According to the relaxation of a second structure type (r2SCAN), cubic ZrO2 (space group Fm-3m) has a theoretical change of the functional's gap to the rutile form of 0.24 eV and a change of volume to the rutile form of 17.1 %.
At the the relaxation of a second structure type (r2SCAN) level, SrBr2 (space group Pnma) shows a theoretical change of the functional's gap to the rutile form of -0.04 eV and a change of volume to the rutile form of 11.8 %.